{"formula": "AgHg2Ga", "sg": "R3m", "xc": "DFT-PBEsol", "lowest optical phonon at the zone centre (negative if imaginary) [cm⁻¹]": 36.22}
{"formula": "Ti2WC2Si", "sg": "P-6m2", "xc": "MS-B86bl", "energy of formation [eV per atom]": -0.59}
{"formula": "Ti2NiGa", "sg": "P4/mmm", "xc": "PBEsol+DMFT", "largest lasting moment of a d shell in the paramagnet [μB]": 0.229, "largest instantaneous moment of a d shell [μB]": 1.660, "mass enhancement of the quasiparticles": 1.328}
{"formula": "Ti4CoCuAl4", "sg": "Amm2", "xc": "PBEsol+DMFT", "largest lasting moment of a d shell in the paramagnet [μB]": 0.281, "largest instantaneous moment of a d shell [μB]": 1.658, "mass enhancement of the quasiparticles": 1.315}
{"formula": "TaNb2Hg6In3", "sg": "Cmmm", "case": "on the lattice of TaNb2Au6In3", "xc": "DFT-r2SCAN", "lowest optical phonon at the zone centre (negative if imaginary) [cm⁻¹]": 59.93}
{"formula": "hexagonal ZnS", "case": "-4.5% uniaxial strain along [1-100]", "xc": "DFT-r2SCAN", "lattice constant a [Å]": 3.697, "lattice constant c [Å]": 6.283, "density [g/cm³]": 4.216, "mean distance to the nearest neighbour [Å]": 2.308, "shortest distance from S to its first shell of neighbours [Å]": 2.308, "longest distance from S to its first shell of neighbours [Å]": 2.328, "measured": "unstrained ZnS (2H, P63mc): a = 3.819, c = 6.246 Å; unstrained ZnS (wurtzite 2H, P63mc): density 4.09 g/cm³ (X-ray density)"}
{"formula": "tetragonal PbTiO3", "case": "-3.6% uniaxial strain along [100]", "xc": "DFT-HSE06", "calculated band gap [eV]": 3.06}
{"formula": "Pb3HgTe4", "sg": "P4/mmm", "xc": "DFT-PBEsol", "elastic constant C33 [GPa]": 90.53, "elastic constant C44 [GPa]": 9.15, "Poisson's ratio (Hill average)": 0.325, "longitudinal speed of sound in a polycrystal [km/s]": 2.844, "transverse speed of sound in a polycrystal [km/s]": 1.450, "elastic Debye temperature [K]": 152.4}